DFT results

crystal; space group; system; functional; remark; result
amorphous Si3N4 with 4.3 NH2 and 4.3 NH per nm²; -; "WF6 adsorbed on a full inhibitor layer of acetylacetone (enol) (bound by Hacac + NH2* → C5H7O2* + NH3; 3.4 per nm²), less one molecule per cell,, 1.16 nm² cell"; rev-vdW-DF2//r2SCAN+rVV10; "not checked against measurements; one patch of a glass that a learned potential made; the slab has a lower form"; molecular adsorption energy (negative if bound) -0.38 eV
clean (100)-oriented TiN surface; -; "reaction [CH3O]* + Ru(EtCp)(dmpd) → dmpd* + [CH3O]Ru(EtCp) (Ru(EtCp)(dmpd) = (2,4-dimethylpentadienyl)(ethylcyclopentadienyl)ruthenium) at a full inhibitor layer of trimethoxy(propyl)silane (bound by Si(nPr)(OMe)3 → SiC5H13O2* + CH3O*; 1.7 per nm²), less one molecule per cell,, surface cell area 1.78 nm²"; rev-vdW-DF2//r2SCAN+rVV10; not checked against measurements; reaction energy (from the separated reactants to the separated products) 1.94 eV
Pb-doped, O-deficient tetragonal ZrO₂ (P42/nmc) with Pb on 6.25% of cation sites and compensating vacancies on 3.12% of O sites; -; zero stress, one Zr₃₀Pb₂O₆₂ special quasirandom structure (SQS); r2SCAN+rVV10; not checked against measurements; "shortest edge of the pseudocubic cell 5.115 Å; middle edge of the pseudocubic cell 5.158 Å; longest edge of the pseudocubic cell 5.159 Å"
monoclinic hafnium oxide; -; substitutional vanadium impurity at the Hf site, total spin moment of 1 μB in the +2 charge state and 0 μB in the +1 charge state; HSE06; "the same atoms are lower as another defect; the host also self-traps holes; such barriers missed their lab check, and real ones can be far lower"; classical capture barrier from the configuration-coordinate curves (hole capture at charge +1) 0.15 eV
Ca-doped polar orthorhombic Hf₀.₅Zr₀.₅O₂ (Pca2₁) with Ca on 3.12% of cation sites and charge-compensating vacancies on 1.56% of O sites; -; (111) film, +1% biaxial strain, one Zr₁₆Hf₁₅CaO₆₃ SQS, lowest-barrier unconstrained switching path found, 32 f.u.; HSE06 on r2SCAN+rVV10 geometries; not checked against measurements; switching barrier 37.5 meV per formula unit
low-density a-InGaZnO₄ (ρ = 4.75 g/cm³); -; O atom (bonded to 3 In and 1 Ga at 1.87 to 2.42 Å), undefected host, quenched structure no. 1; r2SCAN with semicore states; "such values missed their lab check; a learned potential made the glass"; quadrupole coupling C_Q of ¹⁷O 4.96 MHz
isolated neutral Pd–Sn diatomic system; -; lowest-energy state found, zero impact parameter, as a function of c.m. collision energy; scalar-relativistic PBE0; not checked against measurements; "distance of closest approach (at 1 eV) 1.925 Å; distance of closest approach (at 3 eV) 1.846 Å; distance of closest approach (at 10 eV) 1.685 Å; distance of closest approach (at 30 eV) 1.480 Å; distance of closest approach (at 100 eV) 1.219 Å; distance of closest approach (at 300 eV) 0.965 Å"
Hf₀.₅Zr₀.₅O₂ (orthorhombic) between two W(001) contacts; -; "O atom (bonded to 2 Hf at 2.03 to 2.08 Å and 1 W at 2.04 Å; 2.1 Å into the orthorhombic Hf0.5Zr0.5O2 from the electrode's outer plane that the polarization points towards) in a stack"; r2SCAN ΔSCF; "atoms' shifts narrowly missed their lab check; one small model of the interface; the shift's zero is unsure by a few tenths of an eV"; core-level O 1s binding-energy shift (relative to the mean line 3 to 5.5 Å from the metal in the orthorhombic Hf0.5Zr0.5O2) -0.19 eV
In-Ga-Zn oxide (amorphous, 1:3:6 metal atomic ratio); -; "Zn atom (bonded to 4 O; 2.64 Å from the defect) at interstitial H (charge +1; as a hydroxyl; nearest metals Zn at 2.4 Å, Zn at 2.5 Å, Zn at 2.5 Å, Zn at 2.6 Å and Ga at 2.8 Å)"; LAK on r2SCAN geometries; "such values missed their lab check; a learned potential made the glass"; quadrupole coupling C_Q of ⁶⁷Zn 28.8 MHz
CH₃CHC/Ir(211); -; -; RPBE//rev-vdW-DF2; the same calculation in rev-vdW-DF2 missed its lab check; formation energy (against CH4(g) and H2(g)) 2.70 eV
aqueous Si-N bond scission in Si(NHSiH₃)(OH)₂-NHSiH₃ (a cluster representing silicon nitride) by HF in the presence of H₃O⁺; -; 3 additional explicit water molecules, 1 M preassociated etchant, associative pathway; ωB97M-V/SMD//B3LYP-D4; "this method missed its lab check; rough, as its top isn't a saddle; ωB97M-V's Si-N barriers are far below those from measured etch rates"; "Gibbs energy barrier at 25 °C (largest rise from the reactants or any minimum reached first) 37.5 kJ/mol; log10 of the Eyring rate per bond in s⁻¹ (25 °C, 1 mol/L of preassociated etchant) 6.2"
beta-gallium oxide; -; Y_Ga defect, neutral defects on octahedrally coordinated Ga sites at 1×10²⁰ cm⁻³, orientation-averaged; PBEsol (partly with r2SCAN force constants) + T-matrix and Boltzmann transport; the same calculation in r2SCAN missed its lab check; "lattice thermal conductivity at 300 K (free paths limited by boundaries to 20 nm) 5.17 W/(m K); lattice thermal conductivity at 300 K (free paths limited by boundaries to 100 nm) 7.87 W/(m K); lattice thermal conductivity at 300 K (free paths limited by boundaries to 1000 nm) 11.4 W/(m K)"
single Al atom on free-standing monolayer 1H-WSe₂ with one Se of the top layer substituted by O; -; -; rev-vdW-DF2 on r2SCAN+rVV10 geometries; the same calculation in r2SCAN+rVV10 missed its lab check; "binding energy (at its deepest site, against the free atom, positive if bound) 1.69 eV; energy relative to the free atom (at the transition state for passing through) 1.65 eV; energy relative to an adatom on the pristine sheet (at its deepest site) -0.80 eV; energy relative to an adatom on the pristine sheet (at the transition state for passing through) 2.54 eV"
elementary step AlH₃(N(CH₃)₃)* → AlH₂(N(CH₃)₃)* + H* over the Al-terminated Al₃Ti(110) slab; -; -; harmonic transition-state theory on rev-vdW-DF2; this method missed its lab check on barriers; "log10 of the forward rate constant in s⁻¹ (200 °C) 13.0; log10 of the forward rate constant in s⁻¹ (300 °C) 13.0; log10 of the forward rate constant in s⁻¹ (400 °C) 13.1; log10 of the backward rate constant in s⁻¹ (300 °C, per site at unit coverages) 11.4; log10 of the reaction probability per collision from the gas (300 °C) 0.0"
the gas-phase dissociation n-Si4H10 → SiH3SiH2SiH2 + SiH3; -; parent molecule: tetrasilane; ωB97M-V//ωB97X-D3(BJ); not checked against measurements; bond dissociation energy at 0 K 3.21 eV
α-Al2O3; R-3c; Cu on Al's site, charge -2, Cu relaxed off the site, no free-carrier scattering, 1e20 defects/cm³; r2SCAN + T-matrix and Boltzmann transport; this method missed its lab check on dopants that give free carriers; "mean phonon-defect scattering rate from the mass change alone (2 THz) 0.15 ns⁻¹; mean phonon-defect scattering rate from the mass change alone (3 THz) 0.94 ns⁻¹; mean phonon-defect scattering rate from the mass change alone (4 THz) 4.4 ns⁻¹; mean phonon-defect scattering rate from the mass change alone (6 THz) 80 ns⁻¹; mean phonon-defect scattering rate from the mass change alone (8 THz) 84 ns⁻¹; mean phonon-defect scattering rate from the mass change alone (12 THz) 37 ns⁻¹"